Task: estimate the B3LYP-D4/C-PCM with no outer waters result for aqueous [Si(C6H4NO2)(OH)4]⁻ (octahedral, singlet, ligand bound by 1 carboxyl O and 1 ring N; ligand, in any protonation state: picolinate).
Answer: O-H bond length of the most positive H 0.966 Å, zero-point energy 396.0 kJ/mol and coordination number of Si 6

Task: estimate the B3LYP-D4/C-PCM with no outer waters result for aqueous [ZrF(OH)3(H2O)2] (distorted octahedral, singlet).
Answer: O-H bond length of the most positive H 0.971 Å, zero-point energy 224.6 kJ/mol and coordination number of Zr 6

Task: estimate the B3LYP-D4/C-PCM with no outer waters result for VO$_2$F(OH)⁻ (aq) (tetrahedrally coordinated, S = 0 state).
Answer: O-H bond length of the most positive H 0.972 Å, zero-point energy 55.7 kJ/mol and coordination number of V 4

Task: estimate the B3LYP-D4/C-PCM with no outer waters result for aqueous [Ru(OH)3(H2O)3] (octahedral, doublet).
Answer: O-H bond length of the most positive H 0.971 Å, zero-point energy 299.2 kJ/mol and coordination number of Ru 6

Q: What does B3LYP-D4/C-PCM with no outer waters give for [RuF5(H2O)]- (solvent: water) (octahedral, S = 1)?
A: The O-H bond length of the most positive H is 0.974 Å, the zero-point energy is 92.8 kJ/mol and the coordination number of Ru is 6.

Task: estimate the B3LYP-D4/C-PCM with no outer waters result for aqueous [Co(C2H3N4)(H2O)5]⁺ (octahedral, quartet, ligand bound by 1 ring N; ligand, in any protonation state: 3-amino-1,2,4-triazole).
Answer: O-H bond length of the most positive H 0.971 Å, zero-point energy 496.3 kJ/mol and coordination number of Co 6

Q: What does B3LYP-D4/C-PCM with no outer waters give for In(C$_6$H$_4$O$_2$)$_2$(H$_2$O)$_2$⁻ (aq) (octahedral, singlet, ligand bound by 4 phenolic O; ligand, in any protonation state: catecholate)?
A: The O-H bond length of the most positive H is 0.972 Å, the zero-point energy is 579.1 kJ/mol and the coordination number of In is 6.

Q: What does B3LYP-D4/C-PCM with no outer waters give for AuCl$_3$(OH)⁻ (aq) (four-coordinate square planar, total spin 0)?
A: The O-H bond length of the most positive H is 0.972 Å, the zero-point energy is 43.4 kJ/mol and the coordination number of Au is 4.

Task: estimate the B3LYP-D4/C-PCM with no outer waters result for the water-solvated [Ta(SO$_3$)(OH)$_3$(H$_2$O)] complex (distorted octahedral, singlet, ligand bound by 2 O; ligand, in any protonation state: sulfite).
Answer: O-H bond length of the most positive H 0.972 Å, zero-point energy 194.0 kJ/mol and coordination number of Ta 6

Q: What does B3LYP-D4/C-PCM with no outer waters give for the [Mg(NH$_3$)(H$_2$O)$_5$]2+ cation in aqueous media (octahedral coordination, spin singlet)?
A: The O-H bond length of the most positive H is 0.970 Å, the zero-point energy is 417.0 kJ/mol and the coordination number of Mg is 6.

Task: estimate the B3LYP-D4/C-PCM with no outer waters result for the water-solvated [MoOCl$_2$(H$_2$O)$_3$] complex (distorted octahedral singlet complex).
Answer: O-H bond length of the most positive H 0.973 Å, zero-point energy 209.0 kJ/mol and coordination number of Mo 6

Q: What does B3LYP-D4/C-PCM with no outer waters give for the [SbF(OH)$_4$]²⁻ anion in water (distorted square-based pyramid, 2S+1 = 1)?
A: The O-H bond length of the most positive H is 0.972 Å, the zero-point energy is 130.0 kJ/mol and the coordination number of Sb is 5.

Q: What does B3LYP-D4/C-PCM with no outer waters give for aqueous [WO2(C6H5O3)(OH)(H2O)] (distorted octahedral, singlet, ligand bound by 1 carbonyl O and 1 phenolic O; ligand, in any protonation state: maltolate)?
A: The O-H bond length of the most positive H is 0.972 Å, the zero-point energy is 384.3 kJ/mol and the coordination number of W is 6.

Q: What does B3LYP-D4/C-PCM with no outer waters give for the aqueous species Ru(H$_2$PO$_4$)(H$_2$O)$_5$⁺ (octahedral, singlet, ligand bound by 1 phosphoryl O, protonated at phosphoryl O ×2; ligand, in any protonation state: phosphate)?
A: The O-H bond length of the most positive H is 0.973 Å, the zero-point energy is 435.6 kJ/mol and the coordination number of Ru is 6.

Q: What does B3LYP-D4/C-PCM with no outer waters give for aqueous [Co(NH2OH)(OH)(H2O)4]⁺ (octahedral, quartet, ligand bound by 1 amine N, protonated at O on N; ligand, in any protonation state: hydroxylamine)?
A: The O-H bond length of the most positive H is 0.971 Å, the zero-point energy is 400.4 kJ/mol and the coordination number of Co is 6.

Task: estimate the B3LYP-D4/C-PCM with no outer waters result for the water-solvated [B(C$_2$H$_4$NO$_2$)(OH)$_2$] complex (tetrahedral, singlet, ligand bound by 1 amine N and 1 carboxyl O; ligand, in any protonation state: glycinate).
Answer: O-H bond length of the most positive H 0.967 Å, zero-point energy 274.9 kJ/mol and coordination number of B 4

Task: estimate the B3LYP-D4/C-PCM with no outer waters result for the aqueous species Zn(C$_6$H$_4$N$_3$)(H$_2$O)$_5$⁺ (octahedral, singlet, ligand bound by 1 ring N; ligand, in any protonation state: benzotriazole).
Answer: O-H bond length of the most positive H 0.971 Å, zero-point energy 573.6 kJ/mol and coordination number of Zn 6

Task: estimate the B3LYP-D4/C-PCM with no outer waters result for TaO(OH)$_4$(H$_2$O)⁻ (aq) (distorted octahedral singlet complex).
Answer: O-H bond length of the most positive H 0.970 Å, zero-point energy 201.5 kJ/mol and coordination number of Ta 6

Q: What does B3LYP-D4/C-PCM with no outer waters give for VF$_5$(OH)⁻ (aq) (octahedral coordination, spin singlet)?
A: The O-H bond length of the most positive H is 0.975 Å, the zero-point energy is 61.6 kJ/mol and the coordination number of V is 6.

Task: estimate the B3LYP-D4/C-PCM with no outer waters result for the water-solvated [AuBr$_3$(H$_2$O)] complex (four-coordinate square planar, total spin 0).
Answer: O-H bond length of the most positive H 0.977 Å, zero-point energy 72.2 kJ/mol and coordination number of Au 4

Task: estimate the B3LYP-D4/C-PCM with no outer waters result for the [Mo(NH$_3$)(OH)(H$_2$O)$_4$]2+ cation in aqueous media (octahedral, S = 3/2).
Answer: O-H bond length of the most positive H 0.973 Å, zero-point energy 394.1 kJ/mol and coordination number of Mo 6

Q: What does B3LYP-D4/C-PCM with no outer waters give for the aqueous species Sn(OH)$_3$(H$_2$O)$_3$⁺ (octahedral coordination, spin singlet)?
A: The O-H bond length of the most positive H is 0.975 Å, the zero-point energy is 296.8 kJ/mol and the coordination number of Sn is 6.

Q: What does B3LYP-D4/C-PCM with no outer waters give for Zn(C$_3$H$_2$O$_4$)(OH)(H$_2$O)$_3$⁻ (aq) (distorted trigonal bipyramidal, singlet, ligand bound by 1 carboxyl O; ligand, in any protonation state: malonate)?
A: The O-H bond length of the most positive H is 0.970 Å, the zero-point energy is 366.6 kJ/mol and the coordination number of Zn is 5.

Task: estimate the B3LYP-D4/C-PCM with no outer waters result for the [InCl$_5$(H$_2$O)]²⁻ anion in water (octahedral coordination, spin singlet).
Answer: O-H bond length of the most positive H 0.973 Å, zero-point energy 75.1 kJ/mol and coordination number of In 6